Simulation summary

DD-PBE0 on HSE06 geometries run on wurtzite aluminum nitride, Hf-Zr pair (HfAl–ZrAl), q = 0, S = 1, approx. Cs point group (remark: the ground state is unsure) finished: integrated spin density summed over all Al sites = 0.28 electrons, integrated spin density summed over all Hf sites = 0.47 electrons, integrated spin density summed over all N sites = 0.49 electrons, integrated spin density summed over all Zr sites = 0.76 electrons
DFT-HSE06 run on alpha-aluminum oxide (R-3c, No. 167), Ga-Cu pair (Ga_Al–Cu_i), +2 charge state, S = 1/2, symmetry close to C1 finished: integrated spin density summed over all Al sites = -0.01 electrons, integrated spin density summed over all Cu sites = 0.70 electrons, integrated spin density summed over all Ga sites = 0.00 electrons, integrated spin density summed over all O sites = 0.30 electrons